Relaxed structures from a DFT study of an N vacancy near the interface of SiO2 on GaN(1-100)

They can include metastable forms and reference structures, such as a clean host or a free molecule. Learned potentials proposed many of the starting structures, and made any amorphous part.

A reaction's end (Ga80H6N79O70Si35, charge +1), relaxed in r2SCAN:
270
Lattice="12.7344 0 0 0 10.3688 0 -0.7418 0.9081 25.2844" pbc="T T T"
N 10.893 4.7 0.413
Ga 10.907 2.727 0.581
N 4.574 4.838 0.623
Ga 10.935 7.934 0.637
Ga 1.392 8.039 0.602
N 10.854 9.887 0.632
N 1.465 10.028 0.591
Ga 1.404 2.792 0.669
N 7.715 4.61 0.69
N 1.395 4.745 0.659
Ga 7.745 8.015 0.673
Ga 4.595 2.881 0.787
Ga 4.55 8.06 0.794
N 4.623 10.013 0.818
Ga 7.735 2.698 0.928
N 7.701 9.982 0.89
Ga 12.521 0.236 1.48
Ga 9.34 5.362 1.535
Ga 12.482 5.422 1.459
N 12.513 2.186 1.564
Ga 6.174 5.424 1.636
Ga 2.967 5.477 1.581
N 9.346 7.309 1.618
N 12.547 7.373 1.585
Ga 9.349 0.209 1.706
Ga 2.986 0.279 1.678
N 2.982 2.23 1.671
N 9.407 2.153 1.715
N 2.919 7.418 1.668
N 6.166 7.368 1.663
Ga 6.152 0.265 1.82
N 6.115 2.203 1.819
N 12.505 4.784 3.343
Ga 12.51 2.822 3.4
N 2.97 4.806 3.426
N 9.352 4.774 3.413
Ga 12.528 8.007 3.414
N 12.524 9.971 3.366
Ga 9.374 2.821 3.506
Ga 2.967 2.85 3.486
N 6.16 4.796 3.478
Ga 2.937 8.021 3.491
Ga 6.168 7.998 3.492
Ga 9.354 7.971 3.451
N 9.351 9.927 3.514
N 2.963 9.977 3.492
Ga 6.153 2.849 3.588
N 6.151 9.946 3.598
Ga 1.351 5.427 4.324
Ga 10.947 5.422 4.334
Ga 1.349 0.247 4.354
Ga 4.54 0.244 4.436
Ga 7.771 0.227 4.437
Ga 10.959 0.226 4.364
N 1.357 2.203 4.371
N 4.539 2.196 4.441
N 7.777 2.185 4.439
N 10.963 2.183 4.405
Ga 4.555 5.434 4.372
Ga 7.771 5.42 4.374
N 1.349 7.378 4.415
N 4.55 7.379 4.39
N 7.763 7.364 4.407
N 10.958 7.371 4.391
Ga 1.363 2.834 6.201
Ga 10.937 2.843 6.222
N 1.364 4.792 6.188
N 4.576 4.78 6.212
N 7.766 4.785 6.222
N 10.94 4.799 6.199
Ga 1.356 8.017 6.245
Ga 4.574 8.012 6.21
Ga 7.756 8.011 6.234
Ga 10.946 8.016 6.227
N 1.351 9.968 6.206
N 10.94 9.969 6.214
Ga 4.558 2.827 6.252
Ga 7.768 2.832 6.255
N 4.544 9.958 6.262
N 7.756 9.962 6.268
Ga 12.512 0.261 7.131
N 2.951 2.161 7.124
N 12.518 2.213 7.147
Ga 2.973 5.404 7.095
Ga 6.17 5.42 7.135
Ga 9.354 5.43 7.141
Ga 12.519 5.44 7.138
N 2.981 7.361 7.131
Ga 2.936 10.583 7.134
Ga 6.148 10.605 7.144
Ga 9.356 10.613 7.147
N 6.164 2.191 7.158
N 9.357 2.199 7.178
N -0.206 7.395 7.243
N 6.149 7.373 7.162
N 9.352 7.382 7.152
Ga 2.982 2.774 8.94
N 3.023 4.711 8.919
Ga 3.095 7.984 8.939
Ga -0.224 2.825 8.973
Ga 6.167 2.836 8.979
Ga 9.334 2.846 9.008
N -0.206 4.815 8.995
N 6.18 4.788 8.986
N 9.352 4.789 8.987
Ga 6.155 8.02 8.995
Ga 9.299 8.031 8.976
N 2.93 9.907 8.99
N -0.259 10.031 8.967
N 6.133 9.966 8.974
N 9.331 9.989 8.993
Ga 12.384 8.09 9.07
H 2.01 6.926 9.664
Ga 1.449 5.335 9.825
N 1.376 2.152 9.857
N 4.573 2.165 9.872
N 10.925 2.227 9.946
Ga 4.578 5.428 9.865
Ga 7.771 5.413 9.93
Ga 10.914 5.432 9.944
N 7.73 7.363 9.882
Ga 1.349 10.527 9.933
Ga 4.545 10.58 9.902
Ga 7.718 10.641 9.87
Ga 10.913 10.643 9.914
N 7.737 2.224 9.955
N 4.58 7.386 9.999
N 10.813 7.371 9.96
H 0.56 7.874 10.338
Ga 1.389 2.884 11.616
Ga 4.562 2.873 11.657
N 4.549 4.838 11.685
N 1.371 4.891 11.676
Ga 7.762 8.047 11.662
N 4.534 9.98 11.729
N 7.712 9.994 11.671
Ga 7.71 2.861 11.81
Ga 10.927 2.88 11.774
N 7.785 4.804 11.8
N 10.893 4.818 11.8
Ga 10.95 8.005 11.776
N 1.406 9.957 11.794
N 10.956 9.964 11.753
Ga 4.564 8.058 11.866
N 2.957 2.277 12.524
N -0.156 2.179 12.6
N 9.335 2.174 12.641
N 6.229 7.36 12.64
Ga 9.308 10.614 12.58
N 6.088 2.169 12.724
Ga -0.221 5.353 12.732
Ga 6.147 5.406 12.656
Ga 2.969 5.464 12.654
N 9.316 7.46 12.694
Ga -0.212 10.602 12.675
Ga 6.139 10.574 12.675
Ga 3.002 10.69 12.716
Ga 9.334 5.471 12.827
Ga 1.364 8.302 12.771
N -0.306 7.263 12.994
N 3.083 7.417 13.239
H 9.356 2.434 13.63
Si 0.046 2.757 14.248
Si 2.896 2.915 14.171
O -0.202 4.332 14.246
O 5.992 4.444 14.187
O 2.843 4.501 14.152
O 0.102 9.429 14.176
O 6.058 9.566 14.198
O 9.129 9.848 14.193
H 2.915 10.273 14.18
Si 5.765 2.871 14.335
Si 6.362 8 14.288
Si 9.19 8.254 14.282
O 9.458 5.098 14.605
Si 12.121 7.999 14.599
O 1.523 2.313 14.781
O 4.273 2.408 14.824
O 7.82 7.662 14.926
O 11.702 1.837 15.032
O 5.24 7.085 15.01
Si 3.667 7.472 15
O 10.574 7.917 15.033
O 6.68 2.175 15.428
O 3.689 8.926 15.745
O 0.113 7.284 15.83
O 2.874 6.435 15.936
Si 9.369 4.698 16.165
O 10.362 3.467 16.488
O 7.906 4.141 16.541
Si 11.36 2.235 16.571
Si 7.277 2.697 16.837
O 8.246 1.459 17.127
O 0.004 2.706 17.254
O 9.703 5.828 17.266
O 10.765 0.976 17.38
Si 3.906 9.184 17.354
Si 0.106 7.561 17.451
O 0.444 9.141 17.549
Si 2.805 6.415 17.573
O 2.808 10.321 17.71
O 1.256 6.569 18.012
O 3.633 7.729 18.033
O 5.31 9.638 18.033
O 6.298 2.921 18.082
Si 9.354 1.045 18.186
O 3.454 5.098 18.233
O 11.489 7.314 18.27
Si 1.434 9.988 18.503
Si 10.131 6.52 18.66
Si 0.415 2.501 18.806
O 9.011 9.999 18.802
O 0.764 0.953 19.063
O 1.652 3.442 19.086
O 8.926 7.481 19.133
O 9.424 2.224 19.295
O 4.153 2.768 19.398
Si 3.108 3.986 19.376
Si 5.741 2.535 19.542
Si 5.64 9.83 19.641
O 1.809 9.004 19.7
O 11.941 2.947 19.759
Si 8.553 8.871 19.849
O 6.057 1 19.889
O 10.441 5.579 19.958
O 6.942 8.951 20.077
Si 10.589 2.376 20.417
O 4.307 9.522 20.533
O 6.387 3.413 20.745
Si 2.905 8.74 20.842
O 10.894 0.885 20.929
O 3.118 4.615 20.854
O 3.269 7.184 20.874
O 8.158 5.325 21.163
O 5.46 5.814 21.212
O 9.436 9.066 21.209
Si 9.755 5.052 21.339
O 10.062 3.463 21.482
Si 6.679 4.787 21.541
Si 3.862 5.86 21.527
O 12.066 8.965 21.771
Si 10.722 9.891 21.783
O 2.071 9.109 22.164
O 10.35 5.732 22.718
Si 0.585 9.266 22.793
O 3.474 5.799 23.108
O 0.322 10.857 23.105
O 6.68 4.68 23.165
O 10.536 10.42 23.293
O 2.634 0.888 23.834
O 8.218 11.042 23.809
O 8.271 6.601 23.934
O 5.433 11.073 23.876
Si 9.877 6.458 24.098
O 5.629 6.83 24.128
Si 1.098 1.282 24.247
Si 6.896 5.857 24.243
O 0.539 8.41 24.159
Si 9.752 1.033 24.269
O 10.1 2.598 24.353
O 0.785 2.845 24.353
Si 4.037 6.63 24.361
O 10.441 7.92 24.358
Si 6.867 1.171 24.529
Si 4.035 1.303 24.488
O 4.081 2.898 24.531
O 3.469 8.108 24.513
H 7.068 8.727 24.451
O 6.966 2.743 24.65
H 0.684 5.996 24.978

A reaction's end (Ga80H6N79O70Si35, charge +1), relaxed in r2SCAN:
270
Lattice="12.7344 0 0 0 10.3688 0 -0.7418 0.9081 25.2844" pbc="T T T"
N 10.889 4.7 0.395
Ga 10.901 2.729 0.571
N 4.57 4.839 0.624
Ga 10.928 7.934 0.62
Ga 1.389 8.04 0.59
N 10.849 9.887 0.629
N 1.462 10.029 0.586
Ga 1.401 2.792 0.663
N 7.706 4.606 0.682
N 1.393 4.744 0.65
Ga 7.729 8.015 0.658
Ga 4.59 2.882 0.785
Ga 4.547 8.062 0.788
N 4.621 10.014 0.814
Ga 7.727 2.696 0.922
N 7.694 9.982 0.886
Ga 12.475 5.42 1.439
Ga 12.517 0.235 1.469
Ga 9.331 5.359 1.514
N 12.508 2.184 1.556
Ga 6.168 5.423 1.634
Ga 2.964 5.478 1.574
N 9.331 7.308 1.591
N 12.541 7.371 1.567
Ga 9.343 0.209 1.699
Ga 2.984 0.28 1.671
N 2.978 2.23 1.668
N 9.401 2.152 1.707
N 2.917 7.418 1.659
N 6.158 7.367 1.668
Ga 6.147 0.264 1.819
N 6.109 2.202 1.82
N 12.497 4.78 3.328
Ga 12.503 2.818 3.389
N 2.966 4.805 3.42
N 9.334 4.769 3.394
Ga 9.331 7.967 3.419
Ga 12.521 8.002 3.391
N 12.521 9.966 3.358
Ga 2.962 2.85 3.482
Ga 9.363 2.817 3.496
N 6.147 4.797 3.481
Ga 2.937 8.024 3.476
Ga 6.157 7.997 3.496
N 9.341 9.924 3.507
N 2.963 9.979 3.488
Ga 6.145 2.848 3.589
N 6.142 9.945 3.6
Ga 1.345 0.246 4.342
Ga 1.343 5.422 4.305
Ga 10.93 5.41 4.307
N 10.934 7.36 4.337
Ga 4.535 0.247 4.44
Ga 7.765 0.225 4.437
Ga 10.954 0.221 4.351
N 1.35 2.2 4.365
N 4.531 2.199 4.449
N 7.77 2.183 4.438
N 10.954 2.174 4.391
Ga 4.543 5.436 4.376
Ga 7.762 5.418 4.37
N 1.351 7.373 4.385
N 4.536 7.382 4.405
N 7.756 7.363 4.406
Ga 1.353 2.827 6.195
Ga 10.924 2.817 6.21
N 1.356 4.785 6.172
N 4.554 4.792 6.226
N 7.751 4.782 6.22
N 10.913 4.771 6.167
Ga 1.354 8.016 6.2
Ga 4.563 8.02 6.223
Ga 7.749 8.007 6.237
Ga 10.904 8.008 6.153
N 1.363 9.966 6.198
N 10.938 9.959 6.205
Ga 4.55 2.837 6.258
Ga 7.759 2.828 6.255
N 4.537 9.967 6.271
N 7.75 9.958 6.269
N 2.941 2.192 7.142
N 12.509 2.176 7.136
Ga 2.946 5.42 7.1
Ga 6.16 5.424 7.139
Ga 9.345 5.414 7.134
Ga 12.491 5.407 7.086
N 9.354 7.368 7.146
N 12.483 7.36 7.08
Ga 2.933 10.611 7.141
Ga 9.355 10.602 7.145
Ga 12.521 10.597 7.128
N 6.155 2.195 7.161
N 9.348 2.187 7.176
N 2.947 7.379 7.169
N 6.141 7.378 7.165
Ga 6.147 10.608 7.155
N -0.26 4.763 8.941
Ga 12.432 8.005 8.874
Ga 3.129 8.066 8.945
Ga -0.244 2.799 8.958
Ga 2.954 2.819 8.96
Ga 6.164 2.84 8.986
Ga 9.335 2.829 9.01
N 2.951 4.808 8.951
N 6.163 4.795 8.987
N 9.345 4.782 8.985
Ga 6.177 8.021 9.001
Ga 9.361 8.015 8.975
N -0.194 9.929 8.981
N 2.943 9.955 9.002
N 6.141 9.969 8.986
N 9.356 9.966 8.986
H 1.131 7.145 9.335
Ga 1.331 5.338 9.828
N 1.358 2.166 9.857
N 4.556 2.193 9.868
N 10.927 2.189 9.936
Ga 4.562 5.439 9.879
Ga 7.766 5.402 9.935
Ga 10.913 5.402 9.942
N 7.775 7.358 9.872
N 10.976 7.361 9.942
Ga 4.561 10.603 9.931
Ga 7.741 10.628 9.878
Ga 10.945 10.599 9.913
N 7.736 2.214 9.952
N 4.566 7.393 9.993
Ga 1.369 10.554 9.978
H 2.105 7.474 10.978
Ga 1.37 2.888 11.633
Ga 4.552 2.872 11.671
N 4.559 4.833 11.684
N 1.363 4.899 11.668
Ga 7.792 8.04 11.664
N 4.532 9.974 11.744
N 7.729 9.986 11.678
N 10.967 9.964 11.729
Ga 7.712 2.844 11.818
Ga 10.939 2.861 11.775
N 7.791 4.787 11.795
N 10.915 4.812 11.793
Ga 11.007 8.02 11.78
N 1.387 9.971 11.822
Ga 4.574 8.043 11.903
Ga 1.543 8.095 12.338
N 2.944 2.27 12.521
N -0.167 2.179 12.61
N 9.339 2.159 12.639
N 6.265 7.349 12.636
N 9.362 7.433 12.649
Ga 9.334 10.595 12.592
N 6.083 2.157 12.723
Ga -0.209 5.4 12.746
Ga 6.159 5.397 12.661
Ga 2.991 5.478 12.661
Ga -0.21 10.579 12.729
Ga 6.146 10.56 12.682
Ga 9.349 5.449 12.819
Ga 2.98 10.671 12.753
N -0.205 7.345 12.947
N 3.193 7.389 13.284
H 9.371 2.433 13.624
O 2.816 4.494 14.139
Si 0.025 2.789 14.249
Si 2.874 2.91 14.168
O -0.191 4.372 14.243
O 5.985 4.43 14.184
O 6.123 9.552 14.201
O 9.216 9.791 14.191
H 2.941 10.305 14.227
Si 5.752 2.859 14.336
Si 6.418 7.982 14.293
Si 9.264 8.196 14.263
O -0.193 9.622 14.294
O 9.45 5.014 14.583
Si 12.175 8.083 14.562
O 1.497 2.319 14.779
O 4.255 2.411 14.821
O 7.883 7.617 14.896
O 11.639 1.937 15.038
Si 3.733 7.459 15.019
O 10.633 7.754 14.97
O 5.316 7.085 15.052
O 6.657 2.146 15.427
O 0.214 7.379 15.781
O 3.742 8.916 15.763
O 2.953 6.412 15.957
Si 9.347 4.698 16.165
O 7.888 4.117 16.521
Si 11.362 2.283 16.596
O 10.377 3.531 16.598
Si 7.269 2.673 16.827
O 8.263 1.454 17.104
O 9.611 5.878 17.231
O 0.034 2.709 17.252
O 10.781 1.011 17.399
Si 0.13 7.582 17.408
Si 3.922 9.186 17.368
Si 2.832 6.421 17.585
O 0.421 9.164 17.59
O 2.811 10.316 17.707
O 1.273 6.589 17.985
O 6.298 2.884 18.08
O 3.65 7.737 18.061
O 5.317 9.655 18.058
Si 9.36 1.059 18.183
O 11.494 7.276 18.182
O 3.468 5.11 18.271
Si 1.44 10 18.514
Si 10.124 6.532 18.614
Si 0.424 2.512 18.809
O 9.016 10.016 18.804
O 0.793 0.973 19.085
O 1.644 3.469 19.108
O 8.948 7.506 19.131
O 9.403 2.23 19.302
O 4.146 2.756 19.392
Si 3.112 3.985 19.392
Si 5.735 2.527 19.544
O 11.931 2.953 19.741
O 1.821 9.017 19.711
Si 5.647 9.831 19.665
O 6.051 1.001 19.93
O 10.432 5.583 19.914
Si 8.563 8.887 19.85
O 6.954 8.956 20.09
Si 10.582 2.39 20.408
O 4.323 9.5 20.562
O 6.378 3.432 20.729
Si 2.91 8.732 20.849
O 10.894 0.906 20.938
O 3.139 4.588 20.881
O 3.244 7.168 20.879
O 8.152 5.345 21.14
O 5.458 5.834 21.223
O 9.441 9.081 21.214
Si 9.751 5.072 21.303
O 10.061 3.486 21.469
Si 6.678 4.801 21.526
Si 3.858 5.856 21.534
O 12.069 8.975 21.762
Si 10.728 9.905 21.779
O 2.078 9.105 22.174
O 10.34 5.756 22.687
Si 0.587 9.266 22.785
O 3.465 5.795 23.115
O 0.323 10.857 23.1
O 6.692 4.68 23.152
O 10.541 10.422 23.296
O 2.633 0.891 23.831
O 8.216 11.039 23.808
O 8.264 6.611 23.936
O 5.429 11.073 23.871
Si 9.871 6.464 24.075
O 5.624 6.824 24.125
Si 1.097 1.283 24.24
Si 6.892 5.854 24.233
O 0.533 8.408 24.152
Si 9.75 1.034 24.263
O 10.096 2.599 24.346
O 0.783 2.846 24.348
O 10.44 7.922 24.345
Si 4.033 6.629 24.36
H 7.023 8.738 24.435
Si 6.863 1.17 24.523
Si 4.034 1.305 24.483
O 4.081 2.901 24.53
O 3.469 8.108 24.511
O 6.959 2.743 24.645
H 0.686 5.992 24.968

A reaction's end (Ga80H6N79O70Si35, charge +1), relaxed in r2SCAN:
270
Lattice="12.7344 0 0 0 10.3688 0 -0.7418 0.9081 25.2844" pbc="T T T"
N 10.876 4.698 0.403
Ga 10.892 2.725 0.574
N 4.563 4.838 0.624
Ga 10.918 7.931 0.625
Ga 1.379 8.037 0.596
N 10.841 9.884 0.627
N 1.454 10.026 0.586
Ga 1.392 2.79 0.663
N 7.697 4.607 0.685
N 1.383 4.742 0.65
Ga 7.727 8.014 0.665
Ga 4.583 2.881 0.786
Ga 4.541 8.061 0.789
N 4.614 10.013 0.814
Ga 7.721 2.695 0.926
N 7.689 9.981 0.886
Ga 12.466 5.418 1.444
Ga 12.508 0.232 1.472
Ga 9.321 5.359 1.525
N 12.499 2.181 1.555
Ga 6.16 5.424 1.638
Ga 2.954 5.476 1.574
N 9.326 7.307 1.604
N 12.53 7.368 1.567
Ga 9.337 0.206 1.704
Ga 2.976 0.279 1.672
N 2.97 2.228 1.666
N 9.394 2.15 1.711
N 2.91 7.416 1.656
N 6.154 7.367 1.666
Ga 6.141 0.264 1.82
N 6.102 2.202 1.819
N 12.486 4.776 3.327
Ga 12.494 2.815 3.391
N 2.958 4.803 3.418
N 9.326 4.768 3.401
Ga 9.331 7.966 3.437
Ga 12.509 8 3.393
N 12.512 9.963 3.358
Ga 2.954 2.849 3.481
Ga 9.357 2.816 3.502
N 6.142 4.797 3.481
Ga 2.931 8.021 3.474
Ga 6.155 7.998 3.496
N 9.337 9.923 3.512
N 2.955 9.977 3.486
Ga 6.139 2.848 3.59
N 6.14 9.946 3.6
Ga 1.337 0.243 4.343
Ga 1.334 5.418 4.303
Ga 10.923 5.411 4.314
Ga 4.529 0.247 4.435
Ga 7.76 0.224 4.441
Ga 10.949 0.216 4.361
N 1.342 2.196 4.36
N 4.524 2.199 4.444
N 7.762 2.183 4.441
N 10.947 2.171 4.395
Ga 4.537 5.437 4.373
Ga 7.754 5.419 4.376
N 1.34 7.368 4.37
N 4.536 7.383 4.392
N 7.75 7.364 4.416
N 10.933 7.361 4.36
Ga 1.343 2.821 6.192
Ga 10.922 2.814 6.215
N 1.344 4.776 6.163
N 4.55 4.789 6.218
N 7.741 4.785 6.227
N 10.904 4.769 6.17
Ga 1.343 8.007 6.186
Ga 4.557 8.024 6.213
Ga 7.746 8.009 6.25
Ga 10.921 8.004 6.193
N 1.354 9.961 6.194
N 10.934 9.956 6.215
Ga 4.541 2.837 6.253
Ga 7.752 2.831 6.258
N 4.533 9.971 6.264
N 7.747 9.96 6.275
N 2.934 2.193 7.135
N 12.504 2.167 7.141
Ga 2.937 5.419 7.082
Ga 6.145 5.43 7.138
Ga 9.338 5.416 7.137
Ga 12.484 5.41 7.084
N 2.951 7.371 7.105
N 12.502 7.358 7.119
Ga 2.926 10.61 7.133
Ga 6.138 10.613 7.149
Ga 12.517 10.58 7.144
N 6.146 2.2 7.162
N 9.341 2.188 7.179
N 6.129 7.382 7.17
N 9.351 7.369 7.158
Ga 9.353 10.602 7.151
Ga 2.936 2.841 8.948
N 2.928 4.815 8.938
N 12.459 4.765 8.938
Ga 2.939 8.02 8.909
Ga -0.245 2.808 8.957
Ga 9.33 2.835 9.01
Ga 6.147 2.856 8.981
N 6.138 4.814 8.995
N 9.329 4.79 8.991
Ga -0.102 7.931 8.976
Ga 6.12 8.03 9.001
Ga 9.377 8.019 8.983
N -0.195 9.915 8.993
N 2.933 9.954 8.984
N 6.128 9.977 8.983
N 9.351 9.972 8.999
Ga 1.305 5.498 9.768
N 1.355 2.168 9.856
N 4.54 2.209 9.865
N 7.722 2.228 9.949
N 10.922 2.185 9.937
Ga 7.748 5.423 9.926
Ga 10.907 5.418 9.933
Ga 4.521 5.466 9.867
N 7.749 7.379 9.871
Ga 1.367 10.556 9.95
Ga 4.537 10.61 9.896
Ga 7.726 10.639 9.866
Ga 10.954 10.587 9.906
N 4.464 7.423 9.987
N 10.996 7.373 9.95
H 1.76 7.5 10.829
H 2.283 7.452 11.386
Ga 1.371 2.942 11.596
N 1.349 4.945 11.633
Ga 4.544 2.907 11.655
N 4.527 4.873 11.689
Ga 7.77 8.059 11.656
N 4.526 10.011 11.728
N 7.713 10.005 11.671
Ga 7.7 2.872 11.804
Ga 10.923 2.877 11.758
N 7.77 4.816 11.796
N 10.888 4.819 11.792
Ga 10.994 8.012 11.78
N 1.392 9.97 11.813
N 10.967 9.967 11.759
Ga 4.552 8.089 11.879
N 2.935 2.312 12.515
N -0.162 2.203 12.593
N 9.327 2.183 12.63
N 6.226 7.381 12.634
Ga 9.313 10.625 12.568
N 6.073 2.191 12.72
Ga -0.223 5.373 12.727
Ga 6.135 5.426 12.651
Ga 2.946 5.502 12.661
N 9.341 7.466 12.671
Ga -0.211 10.625 12.681
Ga 6.137 10.596 12.67
Ga 2.993 10.729 12.71
Ga 9.328 5.472 12.817
Ga 1.413 8.367 12.91
N -0.275 7.285 13.004
N 3.124 7.44 13.346
H 9.354 2.446 13.618
O 2.786 4.527 14.146
Si 0.03 2.776 14.241
Si 2.869 2.943 14.164
O -0.225 4.351 14.243
O 5.971 4.468 14.183
O 0.114 9.441 14.204
O 6.072 9.587 14.194
O 9.168 9.857 14.182
H 2.916 10.29 14.175
Si 5.747 2.895 14.33
Si 6.381 8.021 14.286
Si 9.216 8.262 14.262
O 9.416 5.095 14.597
Si 12.131 7.997 14.609
O 1.504 2.328 14.778
O 4.25 2.444 14.815
O 7.846 7.677 14.901
O 11.691 1.842 15.018
O 10.585 7.908 15.034
O 5.299 7.107 15.058
Si 3.721 7.47 15.063
O 6.657 2.192 15.425
O 0.133 7.281 15.834
O 3.715 8.931 15.792
O 2.942 6.418 15.995
Si 9.34 4.695 16.159
O 10.328 3.455 16.463
Si 11.336 2.232 16.556
O 7.881 4.145 16.564
Si 7.252 2.695 16.841
O 8.223 1.456 17.119
O -0.032 2.715 17.253
O 9.698 5.825 17.253
O 10.743 0.966 17.356
Si 3.913 9.196 17.396
Si 0.12 7.552 17.458
Si 2.831 6.419 17.626
O 0.453 9.134 17.557
O 2.811 10.332 17.74
O 1.27 6.567 18.029
O 6.267 2.892 18.087
O 3.637 7.746 18.088
O 5.317 9.652 18.067
Si 9.339 1.045 18.173
O 3.476 5.108 18.299
O 11.494 7.298 18.261
Si 1.428 9.993 18.515
Si 10.127 6.518 18.646
Si 0.397 2.507 18.8
O 8.992 10.008 18.807
O 0.739 0.957 19.054
O 1.646 3.439 19.058
O 8.928 7.488 19.115
O 9.427 2.232 19.272
O 4.136 2.748 19.428
Si 3.096 3.971 19.404
Si 5.727 2.52 19.558
O 1.797 9.018 19.721
Si 5.641 9.822 19.677
O 11.938 2.955 19.771
Si 8.552 8.869 19.849
O 6.049 0.993 19.934
O 10.422 5.576 19.948
O 6.944 8.94 20.099
Si 10.577 2.381 20.41
O 4.308 9.492 20.561
O 6.383 3.415 20.741
O 10.877 0.889 20.923
O 3.082 4.583 20.89
O 3.226 7.16 20.876
Si 2.895 8.725 20.855
O 8.135 5.339 21.154
O 5.425 5.801 21.215
O 9.44 9.057 21.205
Si 9.731 5.055 21.328
O 10.032 3.464 21.47
Si 6.659 4.79 21.537
Si 3.827 5.843 21.538
O 12.063 8.969 21.763
Si 10.718 9.893 21.777
O 2.068 9.098 22.18
O 10.329 5.731 22.708
Si 0.576 9.262 22.792
O 3.447 5.794 23.119
O 0.315 10.854 23.101
O 6.668 4.677 23.16
O 10.528 10.421 23.288
O 2.625 0.891 23.83
O 8.206 11.038 23.804
O 8.252 6.601 23.931
O 5.422 11.074 23.871
Si 9.858 6.456 24.088
O 5.612 6.824 24.119
Si 1.089 1.281 24.243
Si 6.879 5.853 24.239
O 0.52 8.404 24.156
Si 9.74 1.031 24.263
O 10.087 2.596 24.346
O 0.773 2.844 24.347
O 10.423 7.918 24.345
Si 4.022 6.629 24.363
H 7.033 8.73 24.442
Si 6.856 1.169 24.525
Si 4.026 1.304 24.485
O 4.074 2.9 24.529
O 3.461 8.11 24.509
O 6.957 2.742 24.646
H 0.674 5.992 24.969
